First-principles data

La$_3$MgO (Pmmm) was studied in DFT-HSE06, where its bulk elastic modulus equals 47 GPa.
Within DFT-r2SCAN, Sn$_2$CrHf$_6$ (P$\bar{6}$2m) ((10$\bar{1}$0) biaxial strain, ε$_∥$ = +3.6%, ε$_⊥$ = 0) is found to have a reflectance at 589 nm of 49.33 %, an index of refraction n for 589 nm light of 3.573, an optical constant k at λ = 589 nm of 2.701, an index of refraction n for 193 nm light of 1.717 and an optical constant k at λ = 193 nm of 2.251.
Within DFT (LDA), AgCo (R$\bar{3}$m) (spin polarisation off) is found to have an average DOS within approximately ±0.4 eV of the Fermi level of 2.032 states/eV per atom.
Within DFT-PBEsol, Pd$_5$AgCu$_3$ (I$\bar{4}$m2) is found to have a formation energy per atom of 0.3 eV atom⁻¹.
Nb$_2$TaS$_3$Se$_3$ (P3m1) was studied in PBEsol+DMFT, where its maximum dynamically screened moment of a d shell in the paramagnetic state equals 0.180 Bohr magnetons, its largest instantaneous d-shell magnetic moment equals 1.694 Bohr magnetons and its quasiparticle mass renormalization equals 1.094.
Within DFT-HSE06, IrSc$_2$Mg (P4/mmm) is found to have a formation energy per atom of -0.7 eV atom⁻¹.
Within PET-OMat-S (machine-learned potential), CaRb$_2$Se$_2$O$_8$ (R$\bar{3}$m) is found to have a volume per atom of 17 Å3/atom.
PtZr$_4$Si$_4$ (C2/m) was studied in DFT-r2SCAN, where its volume per atom equals 17 Å3/atom.
AlInScAg (Pmmm) was studied in DFT-r2SCAN, where its volume per atom equals 19 Å3/atom.
Within DFT-r2SCAN, BaSb$_3$ (P2$_1$/c) (biaxial ε$_∥$ = -2.4%, (001) plane) is found to have an energy relative to the unstrained structure of 5.895 meV/atom and an average in-plane stress (σ$_{xx}$ + σ$_{yy}$)/2 (tensile > 0) of -1.050 GPa.
Mg$_6$Hg$_2$S$_7$Se (P3m1) was studied in DFT-r2SCAN, where its electron effective mass m* equals 0.23 m_e.
Within DFT-r2SCAN, CrMo$_2$W$_2$C$_5$ (Cm) is found to have a ρ of 11.11 g/cm^3, an avg. NN distance r$_{NN}$ of 2.152 Å, a cell length a of 5.763 Å, a length of lattice vector b of 5.582 Å, a c lattice constant of 12.56 Å and a lattice parameter β (conventional cell) of 96.59 °.